DFT results

With r2SCAN, for the best-conducting or the mean polarisation, we obtain for PtGe2 [Pnnm] (wavelength: 633, thickness: 10) (remark: above a zero of ε1 at 1.62 eV that is too damped to count) an energy of the first plasmon for the polarisation of highest conductivity or averaged over polarisations of 17.55 eV.